- amorphous InGaZnO4, O atom (neighbours Ga at 1.84 Å (which has 3 O), In at 2.06 Å (5 O), In at 2.11 Å (6 O); 2.64 Å from the defect) at an O vacancy (charge +1; the missing O was bonded to 1 In, 2 Ga and 1 Zn; nearest metals Ga at 1.8 Å, Zn at 2.1 Å, In at 2.3 Å, Ga at 2.3 Å and Ga at 3.4 Å): LAK on r2SCAN geometries (remark: not checked against measurements; a learned potential made the glass; it may ionize in a larger cell; this form is never the stable one in HSE06) A_iso(¹⁷O) -48.1 MHz, ¹⁷O hyperfine principal value (smallest in magnitude) -39.4 MHz, oxygen-17 principal hyperfine parameter A of intermediate magnitude -39.4 MHz, ¹⁷O hyperfine principal value (largest in magnitude) -65.5 MHz
- MFM capacitor at V = 0 (film: Pca21 Hf₀.₅Zr₀.₅O₂ (001), both electrodes: Ir (110)), 8 cation planes thick, ordered alloy, fcc Ir strained to fit the film, abrupt single-domain model, polarization counted from cubic fluorite, polarized from bottom to top, with one O moved from the film's outermost layer into the electrode at the bottom interface, one per 79 Å², neutral cell, planes counted from the interface that the polarization points away from: r2SCAN+rVV10 (remark: not checked against measurements) N(EF) in cation plane 7 0.0051 per eV per cation, N(EF) in cation plane 8 0.095 per eV per cation
- monoclinic (P21/c) ZrO2 with In on 12.5% of the cation sites and Ta on 12.5% of the cation sites, stress-free, one quasi-random Zr24In4Ta4O64 cell: DFT-r2SCAN mean static dielectric constant at fixed strain 20.6, smallest principal component of the clamped static dielectric tensor 16.6, intermediate principal value of the clamped static dielectric tensor 21.8, highest principal static k value at fixed strain 23.4
- clean GaN(101̄0), O atom (in Cl2MoO2; bonded to Mo) of reacted MoO2Cl2 (split into ClMoO2 (on Ga and N) and Cl (on Ga)), coverage 1.01 per nm²: r2SCAN ΔSCF on r2SCAN+rVV10 geometries (remark: not checked against measurements; other products may be lower) initial-state contribution to the oxygen 1s chemical shift from oxygen bonded to molybdenum in MoO₂Cl₂ vapour -0.44 eV
- threefold-coordinated Si atom with one dangling bond and three N neighbours, near the interface between Si₃N₄ and the polar faces of Al₀.₂₅Ga₀.₇₅N, 1.0 Å into the amorphous Si3N4 from interface 2, the N face, (000-1), of Al0.25Ga0.75N against Si3N4, total charge 0, reaction: Si• + H2 → Si-H + H: HISS (remark: one path at one site in one model; not checked against measurements) forward reaction barrier 0.58 eV
- orthorhombic Pca2_1 ZrO₂ with Y and Gd on 6.25% and 6.25% of the cation sites and compensating V_O on 3.12% of the O sites, stress-free, one quasi-random Zr28Y2Gd2O62 cell: r2SCAN+rVV10 (remark: a more distorted form of the stress-free polar phase is lower) average transverse effective charge Z*T of Y 3.99 e, average transverse effective charge Z*T of Zr 5.29 e, average transverse effective charge Z*T of Gd 4.05 e, average transverse effective charge Z*T of O -2.65 e
- gas-phase reaction YCl3(NMe3) → YCl3 + NMe3: a collision-limit estimate on r2SCAN-D4//PBE0-D3(BJ) (remark: not checked against measurements) log10(k∞,max/s⁻¹) at 200 °C 0.5, log10(k∞,max/s⁻¹) at 300 °C 3.6, log10(k∞,max/s⁻¹) at 400 °C 5.8
- Ar + Cu system (two neutral atoms in free space), lowest electronic state found, relative to the separate atoms: scalar-relativistic CCSD(T) (remark: not checked against measurements) interatomic potential at 1.1 Å 45.62 eV, interatomic potential at 1.2 Å 29.63 eV, interatomic potential at 1.3 Å 19.07 eV, interatomic potential at 1.4 Å 12.18 eV, interatomic potential at 1.5 Å 7.737 eV, interatomic potential at 1.6 Å 4.916 eV
- hexagonal ruthenium in P6₃/mmc, No. 194, Nᵢ diffusion, in the fastest direction, along [001], under 1 bar each of NH3 and H2, as if the solution stayed dilute and no compound formed: r2SCAN + harmonic transition-state theory (remark: this method missed its lab check on diffusivities) log₁₀ of the permeability Φ (atoms m⁻¹ s⁻¹) at 100 °C -23.8, log₁₀ of the permeability Φ (atoms m⁻¹ s⁻¹) at 400 °C -2.7, log₁₀ of the permeability Φ (atoms m⁻¹ s⁻¹) at 800 °C 7.3
- the gas-phase reaction MoOCl3 + SiH4 → Mo(O)HCl2 + SiH3Cl: transition-state theory on ωB97M(2)//PBE0-D3(BJ) (remark: not checked against measurements) log10 of the pseudo-first-order rate constant in s⁻¹ at 100 Pa of co-reactant and 200 °C -3.9, log10 of the pseudo-first-order rate constant in s⁻¹ at 100 Pa of co-reactant and 300 °C -2.8, log10 of the pseudo-first-order rate constant in s⁻¹ at 100 Pa of co-reactant and 400 °C -2.0
- ZnMe2 adsorbed on amorphous Al2O3 with 7.2 OH per nm², coverage 0.90 per nm², intact: RPBE-D3//r2SCAN+rVV10 (remark: not checked against measurements; one small patch, and a learned potential made the glass; the surface is metastable, as it has a lower form) adsorbate binding energy Eb (more negative = stronger binding) -0.78 eV
- ion-pair production in the gas phase (e + SiHF₂Cl → SiF₂Cl⁺ + H⁻ + e): CCSD(T)//ωB97X-D3(BJ) (remark: not checked against measurements) thermodynamic energy threshold E_thr at 0 K 11.97 eV
- gaseous Co(tfac)2, tfac: trifluoroacetylacetonato: PBE0-D3(BJ) energy of the doublet relative to the quartet 51.2 kJ/mol
- gaseous ZnEt(OtBu), name: (tert-butoxo)(ethyl)zinc: PBE0-D3(BJ)//ωB97X-D3(BJ) (remark: not checked against measurements) vertical ionization energy 8.85 eV, adiabatic IP 8.46 eV
- gaseous MoI3, name: molybdenum triiodide: ωB97X-D3(BJ) harmonic wavenumber of normal mode 1 of 6 in order of increasing frequency 33 cm-1, harmonic wavenumber of normal mode 2 of 6 in order of increasing frequency 46 cm-1, harmonic wavenumber of normal mode 3 of 6 in order of increasing frequency 47 cm-1, harmonic wavenumber of normal mode 4 of 6 in order of increasing frequency 180 cm-1, harmonic wavenumber of normal mode 5 of 6 in order of increasing frequency 300 cm-1, harmonic wavenumber of normal mode 6 of 6 in order of increasing frequency 300 cm-1
- [Al(H₂O)₆]3+ + Cl- = [AlCl(H₂O)₅]2+ + H₂O (aqueous): ωB97M-V/SMD//B3LYP-D4 with 12 explicit outer waters plus a DLPNO-CCSD(T) correction found without them (remark: the same calculation in ωB97M-V/SMD missed its lab check; the method's mean absolute error on like measurements is 2.3 log units) decadic logarithm of the complexation constant at 25 °C -3.2